freestanding HfO2 membrane with (110) faces and 4 cation layers, derived from the tetragonal P42/nmc polymorph, indexed to lattice parameters 3.6, 3.6 and 5.2 Å, clean slab with relaxed in-plane lattice vectors, no symmetry breaking allowed, areas of the bulk-truncated slab; one-shot HSE06 on r2SCAN+rVV10 orbitals and geometries (remark: not checked against measurements; keeps its phase only while its symmetry is held); surface energy γ (mean of both faces) 2.02 J m-2; E − E(bulk monoclinic P21/c) 977.2 meV per cation
a free-standing (110) film of 8 cation layers cut from polar orthorhombic (Pca21) Hf0.5Zr0.5O2, polar axis c, Hf and Zr in alternate planes, at -1.5% biaxial strain, bare; PBEsol on r2SCAN+rVV10 geometries (remark: not checked against measurements); surface energy γ (mean of both faces, relative to the equally strained crystal) 1.67 J m-2; energy with respect to strain-free monoclinic bulk (P21/c) 538.2 meV per cation; ΔE_bulk of the parent crystal at the same strain vs. the strain-free m-phase (P21/c) 73.2 meV per cation; vacuum-level difference ΔE_vac between the two sides (absolute value) 0.01 eV
substrate-free ZrO2 film with a thickness of 12 cation layers, cut parallel to the (101) plane of the polar Pca21 crystal, polar along c, 1×2 lateral cell, O²⁻ excess on the positive face and equal deficit on the negative face, each 1 per 74 Å²; one-shot HSE06 on r2SCAN+rVV10 orbitals and geometries (remark: not checked against measurements); surface energy γ (mean of both faces) 1.62 J m-2; E − E(bulk monoclinic P21/c) 375.0 meV per cation; energy of the parent bulk crystal relative to the bulk monoclinic (P21/c) phase 62.4 meV per cation